| formula | space group | system | method | remark | result |
|---|---|---|---|---|---|
| copper diselenide (CuSe$_2$) | - | film, in (10$\bar{1}$0) orientation,, about 10 Å thick, with S for the outermost Se | DFT-LDA | - | work function 5.43 eV |
| AsSeCl | P21/m | sheet, 1 layer | PBEsol+D3(BJ) | - | electron affinity (EA) 4.50 eV |
| hexagonal lanthanum zinc germanide (La$_2$Zn$_6$Ge$_3$) | P$\bar{6}$2m, #189 | (10$\bar{1}$0)-oriented surface, 6.6 Å film | HSE06 hybrid DFT | - | work function 3.25 eV |
| monoclinic strontium calcium oxide (SrCa$_5$O$_6$) | C2/m, #12 | Na$_{Ca}$ (site 1 of 3), 1 in 15 | r2SCAN meta-GGA | doubtful: the moment doesn't fit the electron count, so bands are partly filled on this k-mesh | net magnetic moment of the simulation cell (spin only) 0.782 μB; maximum site-projected spin moment 0.149 μB |
| orthorhombic intermetallic Ru$_3$CoRh$_2$Al$_6$ | Cmmm, #65 | Ir$_{Co}$, 1 in 4 | DFT (PBEsol) | doubtful: it relaxed to a cell whose proportions differ from the given one's by over 8% | D(E) averaged from about 0.4 eV below to about 0.4 eV above E$_F$ 0.487 states/eV per atom |
| triclinic Sn$_2$Hg$_2$Cu$_4$Te$_7$I | P1, #1 | close pair | HSE06 hybrid DFT | - | calculated HOMO-LUMO gap 0.066 eV |
| trigonal Zr$_2$HfSiC$_4$ | P3m1, #156 | Lu$_{Zr}$ (site 2 of 2), 12.5% Lu | r2SCAN meta-GGA | - | unit-cell parameter a 3.463 Å; c-axis length 11.48 Å; average distance from the impurity site to the 4 nearest atoms 2.266 Å; change in average atomic volume 0.559 % |
| PbZrO3 | P21/c | (010) surface, 11.1 Å film | HSE06 hybrid DFT | - | electron affinity (EA) 1.75 eV |
| Ti2NbMo3N6 | R3 | B substituting for N (site 1 of 2), 1 in 24 | HSE06 hybrid DFT | - | substitution energy 1.95 eV |
| monoclinic Ga$_3$AlSe$_4$TeS | Pm, #6 | - | r2SCAN meta-GGA | - | mixing energy relative to Ga$_4$Se$_4$TeS and Al$_4$Se$_4$TeS in the Pmm2 structure 1.323 meV atom⁻¹ |
| tetragonal intermetallic V$_6$MoFe | P4/mmm, #123 | v$_{Mo}^{×}$, 32-atom cell | WC | - | D(E) averaged from about 0.4 eV below to about 0.4 eV above E$_F$ 1.142 states/eV per atom |
| Si2GeN4 | P21/m | - | MACE-MPA-0 (machine-learned potential) | - | formation enthalpy -0.81 eV atom⁻¹ |
| orthorhombic nickel arsenide (Ni$_5$As$_2$) | Ibam, #72 | - | HSE12s | - | calculated VBM–CBM gap 0.00 eV |
| intermetallic Sr$_4$ZnIn | - | film, in (110) orientation,, about 8 Å thick, with Ga for the outermost In | DFT (PBEsol) | - | work function 2.81 eV |
| CdYCu | P-62m | - | LAK | - | D(E) averaged from about 0.4 eV below to about 0.4 eV above E$_F$ 0.662 states/eV per atom |
| (010)-oriented monoclinic CaHOAt surface | C2/m, #12 | 6.2 Å film | TM | - | calculated min. direct gap 3.349 eV |